1. Rb3CmF8 (No. 139): hybrid DFT (HSE06) calculated electronic band gap 1.12 eV
2. MgCo4O8 (C2/m): hybrid DFT (HSE06) calculated electronic band gap 2.45 eV
3. Ba2AgN (No. 63): hybrid DFT (HSE06) calculated electronic band gap 0.00 eV
4. Fr2Ag2ZrTe4 (No. 21): hybrid DFT (HSE06) calculated electronic band gap 2.05 eV
5. RbCoTiSe3 (No. 11): hybrid DFT (HSE06) calculated electronic band gap 0.84 eV
6. Li2BiIrO6 (No. 146): hybrid DFT (HSE06) calculated electronic band gap 0.28 eV
7. CaAg6In6 (Immm): DFT (r2SCAN) calculated electronic band gap 0.00 eV
8. InPSe3S (No. 1): r2SCAN+rVV10 calculated electronic band gap 1.94 eV
9. KSrSb (No. 129): hybrid DFT (HSE06) calculated electronic band gap 1.87 eV
10. LaYS2 (R-3m): DFT (r2SCAN) calculated electronic band gap 0.00 eV
11. LaZnFeTiO6 (Pc): hybrid DFT (HSE06) calculated electronic band gap 3.80 eV
12. CsPaOSe2 (No. 11): hybrid DFT (HSE06) calculated electronic band gap 3.08 eV
13. Hf4ON (No. 14): DFT (r2SCAN) calculated electronic band gap 0.00 eV
14. La2CuRuO6 (No. 12): hybrid DFT (HSE06) calculated electronic band gap 1.28 eV
15. Ag4Cl3F (No. 59): DFT (r2SCAN) calculated electronic band gap 1.26 eV
16. Mg30ZnVO32 (P4/mmm): hybrid DFT (HSE06) calculated electronic band gap 3.14 eV
17. Zr2Fe2Ni5 (No. 12): DFT (r2SCAN) calculated electronic band gap 0.00 eV
18. NaCuTiO3 (No. 62): hybrid DFT (HSE06) calculated electronic band gap 2.94 eV
19. TlMgInBr6 (No. 149): hybrid DFT (HSE06) calculated electronic band gap 3.22 eV
20. K4Mg3Cl10 (No. 139): hybrid DFT (HSE06) calculated electronic band gap 6.12 eV
21. LiNpBr6 (No. 148): r2SCAN+U calculated electronic band gap 0.97 eV
22. Ba4NbAs4 (No. 137): hybrid DFT (HSE06) calculated electronic band gap 0.00 eV
23. Ca3Ni8In (No. 160): DFT (r2SCAN) calculated electronic band gap 0.00 eV
24. Pd3Se8 (R-3): DFT (r2SCAN) calculated electronic band gap 0.00 eV
25. Cs2AgGdCl6 (No. 225): r2SCAN+rVV10 calculated electronic band gap 3.17 eV
26. ErSeF (No. 62): hybrid DFT (HSE06) (remark: 4f levels left out) calculated electronic band gap 2.90 eV
27. MgNi2Pt9 (No. 123): DFT (r2SCAN) calculated electronic band gap 0.00 eV
28. CaPtIn (No. 62): DFT (r2SCAN) calculated electronic band gap 0.00 eV
29. NaPb2MnCl8 (No. 10): hybrid DFT (HSE06) calculated electronic band gap 0.00 eV
30. C6H11Cl13N2Zn6 (No. 5): hybrid DFT (HSE06) calculated electronic band gap 5.22 eV
31. YbCoH3 (Pm-3m): DFT (r2SCAN) calculated electronic band gap 0.30 eV
32. C12H14O6 (No. 20): hybrid DFT (HSE06) calculated electronic band gap 5.06 eV